Simulation summary

| Crystal | Space group | Theory | Principal component of the electric field gradient at the arsenic site [×10²¹ V/m²] | Electric field gradient asymmetry η at the arsenic nucleus | Size of the As NMR quadrupolar coupling C$_{Q}$ [MHz] | max. NQR freq. (As) [MHz] |
|---|---|---|---|---|---|---|
| TmPtAs | No. 194 | r²SCAN | -8.87 | 0.00 | 66.7 | 33.4 |